According to optB88-vdW, iron [No. 225] (remark: doubtful) has an elastic tensor component C44 of 240.6 GPa, a Poisson's ratio νH in the Hill approximation of 0.249, a polycrystalline P-wave velocity of 7.582 km/s, a transverse sound velocity vt of the polycrystalline aggregate of 4.382 km/s and a θD from elastic constants of 666.9 K. As measured, Fe (Im-3m) has a Poisson's ratio of 0.291 (treated as isotropic solid), a longitudinal speed of sound of 5.85 km/s (polycrystal, 293 K), a transverse speed of sound of 3200 m/s and a Debye temperature of 453 K (calorimetric, fitted to heat capacity curve).
According to MACE-MPA-0 (machine-learned potential), Zr3Ta2Si3 [P63/mcm] has an elastic tensor component C44 of 63.47 GPa, a Poisson's ratio νH in the Hill approximation of 0.280, a polycrystalline P-wave velocity of 5.797 km/s, a transverse sound velocity vt of the polycrystalline aggregate of 3.207 km/s and a θD from elastic constants of 407.4 K.
According to PBEsol, Si3Ge2Sn [No. 156] has an elastic tensor component C44 of 42.17 GPa, a Poisson's ratio νH in the Hill approximation of 0.229, a Vickers hardness (empirical model) of 7.225 GPa, a polycrystalline P-wave velocity of 5.707 km/s, a transverse sound velocity vt of the polycrystalline aggregate of 3.385 km/s and a θD from elastic constants of 392.0 K.
According to PET-OMAD-S (machine-learned potential), Si5Ge7 [No. 143] has an elastic tensor component C44 of 39.00 GPa.